{"formula": "LiTlTe", "sg": "P4/nmm", "xc": "r2SCAN+rVV10", "calculated band gap [eV]": 1.15}
{"formula": "trigonal HfMo2O8", "sg": "P-3m1", "xc": "PBE0", "calculated band gap [eV]": 5.65}
{"formula": "NaGeCl3", "sg": "R3c", "xc": "HSE06 hybrid DFT", "calculated band gap [eV]": 3.38}
{"formula": "Mg2ZnAsP", "sg": "P2/m", "xc": "HSE06 hybrid DFT", "calculated band gap [eV]": 1.03}
{"formula": "CuSbSe2", "sg": "Cmc2_1", "xc": "HSE06 hybrid DFT", "calculated band gap [eV]": 0.82, "lab value": "CuSbSe2 (phase not stated): band gap 1.1 eV (direct, p-type)"}
{"formula": "RuOsGe3", "sg": "Pnc2", "xc": "r2SCAN+rVV10", "calculated band gap [eV]": 0.77}
{"formula": "K2AuNbO4", "sg": "Amm2", "xc": "HSE06 hybrid DFT", "calculated band gap [eV]": 2.83}
{"formula": "Na2AgAs", "sg": "Cmcm", "xc": "HSE06 hybrid DFT", "calculated band gap [eV]": 1.25}
{"formula": "Zn2AuAlSe4", "sg": "I-4", "xc": "HSE06 hybrid DFT", "calculated band gap [eV]": 1.60}
{"formula": "LiY2Si2", "sg": "P4/mbm", "xc": "DFT (PBE)", "calculated band gap [eV]": 0.00}
{"formula": "BaPtSn3", "sg": "I4mm", "xc": "r2SCAN meta-GGA", "calculated band gap [eV]": 0.00}
{"formula": "Zn4Si2O7(OH)2·H2O", "sg": "Imm2", "xc": "GW (G0W0@r2SCAN)", "calculated band gap [eV]": 6.55}